Computed values

Compound; System; Theory; Remark; Result
CO2* → CO* + O* on the Al-terminated θ-CuAl2(001) surface; -; rev-vdW-DF2; "this method missed its lab check; the surface itself rearranges; the saddle is mainly another motion than the bond's breaking"; "activation barrier from the adsorbed reactant 0.45 eV; energy of the transition state relative to the gas-phase reactant -0.98 eV"
surface reaction SiHN(C(CH3)(NCH3))(CH3)(ads) → Me-amd(ads) + SiH(ads) on RuSi(110) (CsCl structure type, Ru/Si termination); Me-amd: N,N'-dimethylacetamidinate; RPBE//rev-vdW-DF2; -; activation barrier from the adsorbed reactant 0.66 eV
reaction AlH2(hfac)* → AlH(hfac)* + H* on Rh(111); hfac: hexafluoroacetylacetonate; rev-vdW-DF2; "this method missed its lab check; the barrier may be too low, as DFT didn't follow the whole path"; "activation barrier from the adsorbed reactant 0.03 eV; energy of the transition state relative to the gas-phase reactant -3.05 eV"
SiF3N(CH3)2(ads) → SiF2N(CH3)2(ads) + F(ads) on Si-terminated NiSi2(111); -; RPBE//rev-vdW-DF2; "DFT didn't follow the whole path; the reactant is unbound in this method, so this means little"; activation barrier from the adsorbed reactant 0.99 eV
the reaction BHOH* → BH* + OH* on Ru(0001); -; rev-vdW-DF2; "this method missed its lab check; a bond is so stretched that an adsorbate may be little more than its pieces"; activation barrier from the adsorbed reactant 1.70 eV
the reaction SiFI2* → SiFI* + I* on Si-terminated IrSi(011) (axes b < a < c); -; optB88-vdW//rev-vdW-DF2; "the same calculation in rev-vdW-DF2 missed its lab check; the saddle has no imaginary mode on a rigid slab"; activation barrier from the adsorbed reactant 0.09 eV
SiF2(ads) → SiF(ads) + F(ads) on Si-terminated NbSi2(10-12); -; RPBE//rev-vdW-DF2; -; "activation barrier from the adsorbed reactant 0.60 eV; energy of the transition state relative to the gas-phase reactant -0.78 eV"
cyclo[CH2CH2CH2CH2CH2]* → cyclo[CH2CH2CH2CH2CH]* + H* on the Si-terminated (111) surface of CoSi2; -; rev-vdW-DF2; this method missed its lab check; "activation barrier from the adsorbed reactant 1.06 eV; energy of the transition state relative to the gas-phase reactant 0.66 eV"
H2(ads) → 2 H(ads) on Mo(321) with 16.2 preadsorbed Si atoms per nm²; 1.11 nm² surface supercell; r2SCAN+rVV10//rev-vdW-DF2; the same calculation in rev-vdW-DF2 missed its lab check on clean surfaces' barriers; "activation barrier from the adsorbed reactant 0.61 eV; reverse activation barrier from the separately adsorbed products 1.14 eV; energy of the transition state relative to the gas-phase reactant 0.54 eV"
reaction Ta(HCl)N* → TaN* + HCl* on N-terminated ε-TaN(10-11); -; rev-vdW-DF2; "this method missed its lab check; freeing the products takes more than this barrier; only an estimate, as no saddle converged; a reactant or product has no intact minimum"; activation barrier from the adsorbed reactant 0.10 eV
the reaction SiHCl2* → SiCl2* + H* on Ir(111); -; optB88-vdW//rev-vdW-DF2; "the same calculation in rev-vdW-DF2 missed its lab check; the saddle is mainly another motion than the bond's breaking"; activation barrier from the adsorbed reactant 0.13 eV
CH3CHCH(ads) → CH2CHCH(ads) + H(ads) on Ni-terminated δ-Ni2Si(100) (axes b < a < c); -; optB88-vdW//rev-vdW-DF2; the same calculation in rev-vdW-DF2 missed its lab check; activation barrier from the adsorbed reactant 0.94 eV
SiClI(ads) → SiCl(ads) + I(ads) on Si-terminated TaSi2(10-12); -; optB88-vdW//rev-vdW-DF2; the same calculation in rev-vdW-DF2 missed its lab check; activation barrier from the adsorbed reactant 0.05 eV
surface reaction COOH_ads → COH_ads + O_ads on single-crystal Pt(111); -; rev-vdW-DF2; this method missed its lab check; activation barrier from the adsorbed reactant 2.22 eV
C2H2* decomposition to CHC* + H* over Ni/Si-terminated NiSi(111) with 13.0 atoms/nm² of predeposited silicon; 1.16 nm² surface supercell; rev-vdW-DF2; this method missed its lab check on clean surfaces' barriers; "activation barrier from the adsorbed reactant 1.66 eV; reverse activation barrier from the separately adsorbed products 1.10 eV; energy of the transition state relative to the gas-phase reactant -0.92 eV; energy of the transition state less that on the clean surface, both relative to the gas 0.04 eV"
the reaction AlBr* → Al* + Br* on Al-terminated γ-TiAl(110); -; optB88-vdW//rev-vdW-DF2; the same calculation in rev-vdW-DF2 missed its lab check; "activation barrier from the adsorbed reactant 0.86 eV; energy of the transition state relative to the gas-phase reactant -1.43 eV"
Mo(NH3)* dissociation to Mo(NH2)* and H* on the Mo/N termination of β-Mo2N(001); -; rev-vdW-DF2; "this method missed its lab check; the barrier may be too low, as DFT didn't follow the whole path"; activation barrier from the adsorbed reactant 0.80 eV
CHNH* decomposition to CH* and NH* over the Si-terminated (210) facet of TiSi (lattice parameters ordered b < c < a); -; optB88-vdW//rev-vdW-DF2; the same calculation in rev-vdW-DF2 missed its lab check; activation barrier from the adsorbed reactant 0.89 eV
dissociation of adsorbed N2 into 2 N adatoms on Si-terminated tetragonal MoSi2(112) at an initial N coverage of 9.7 nm⁻²; 1.24 nm² surface supercell; optB88-vdW//rev-vdW-DF2; "the same calculation in rev-vdW-DF2 missed its lab check on clean surfaces' barriers; the surface itself rearranges; the layer has a lower arrangement that the search missed; may include a further rebuilding of the surface"; activation barrier from the adsorbed reactant 0.85 eV
surface reaction CNH_ads → CN_ads + H_ads on single-crystal Cu(111); -; RPBE//rev-vdW-DF2; -; activation barrier from the adsorbed reactant 1.07 eV
reaction cyclo[CH2CHCHCHCHCH]* → C6H6* + H* on N/Ti-terminated TiN(100); -; RPBE//rev-vdW-DF2; -; activation barrier from the adsorbed reactant 0.53 eV
surface reaction CH3* → CH2* + H* on the Si-terminated PtSi(011) surface (axes b < a < c); -; r2SCAN+rVV10//rev-vdW-DF2; the same calculation in rev-vdW-DF2 missed its lab check; activation barrier from the adsorbed reactant 2.00 eV
CCCCC(ads) → CCCC(ads) + C(ads) on mixed-terminated (Al/Rh) RhAl(110); -; optB88-vdW//rev-vdW-DF2; the same calculation in rev-vdW-DF2 missed its lab check; activation barrier from the adsorbed reactant 2.23 eV
surface decomposition of SiCl2F2* to SiClF2* + Cl* on the Si termination of tetragonal-phase WSi2(112); -; RPBE//rev-vdW-DF2; "the saddle is mainly another motion than the bond's breaking; the reactant is unbound in this method, so this means little"; activation barrier from the adsorbed reactant 0.66 eV